triclinic F8KPuSn2 (P-1) by r2SCAN => valence-band effective DOS at room temperature 4.6e+21 cm^-3, E(VB) − E(VB−1) in the spin channel of the valence-band maximum 0.00 eV, E_VBM − E_VBM(opposite spin) 2.24 eV
tetragonal AmCl3Cs (P4/mbm) by r2SCAN+rVV10 => valence-band effective DOS at room temperature 1.9e+20 cm^-3, E(VB) − E(VB−1) in the spin channel of the valence-band maximum 0.00 eV
monoclinic Br2CEuN2Sr (Cm) by r2SCAN => valence-band effective DOS at room temperature 1.7e+21 cm^-3, E(VB) − E(VB−1) in the spin channel of the valence-band maximum 0.00 eV
tetragonal Ba5Co4O21Y8 (I4/m) by r2SCAN+U => valence-band effective DOS at room temperature 2.7e+20 cm^-3, E(VB) − E(VB−1) in the spin channel of the valence-band maximum 0.00 eV, E_VBM − E_VBM(opposite spin) 0.10 eV
monoclinic AuF5Rh (C2/c) by r2SCAN => valence-band effective DOS at room temperature 6.5e+19 cm^-3, E(VB) − E(VB−1) in the spin channel of the valence-band maximum 0.12 eV, E_VBM − E_VBM(opposite spin) 0.07 eV
monoclinic Cr2MnRb2Se6 (C2/m) by r2SCAN+rVV10 => valence-band effective DOS at room temperature 8.8e+19 cm^-3, E(VB) − E(VB−1) in the spin channel of the valence-band maximum 0.00 eV, E_VBM − E_VBM(opposite spin) 0.14 eV
triclinic C14H8CuN6O2 (P-1) by r2SCAN+rVV10 => valence-band effective DOS at room temperature 3.2e+20 cm^-3, E(VB) − E(VB−1) in the spin channel of the valence-band maximum 0.74 eV, E_VBM − E_VBM(opposite spin) 0.72 eV
monoclinic CaLa2O6Ru (P2_1/c) by r2SCAN => valence-band effective DOS at room temperature 4.2e+20 cm^-3, E(VB) − E(VB−1) in the spin channel of the valence-band maximum 0.00 eV, E_VBM − E_VBM(opposite spin) 0.60 eV
monoclinic Cl4F2In2U (C2/m) by r2SCAN+rVV10 => valence-band effective DOS at room temperature 5.9e+20 cm^-3, E(VB) − E(VB−1) in the spin channel of the valence-band maximum 0.10 eV, E_VBM − E_VBM(opposite spin) 0.92 eV
YbRhF6 (Fm-3m) by r2SCAN => valence-band effective DOS at room temperature 2.4e+21 cm^-3, E(VB) − E(VB−1) in the spin channel of the valence-band maximum 0.00 eV, E_VBM − E_VBM(opposite spin) 0.04 eV
K2Mn3F8 (C2/m) by r2SCAN+U => valence-band effective DOS at room temperature 4e+20 cm^-3, E(VB) − E(VB−1) in the spin channel of the valence-band maximum 0.21 eV
trigonal Ca2F9K3V (P-3m1) by r2SCAN+U => valence-band effective DOS at room temperature 4.4e+21 cm^-3, E(VB) − E(VB−1) in the spin channel of the valence-band maximum 0.00 eV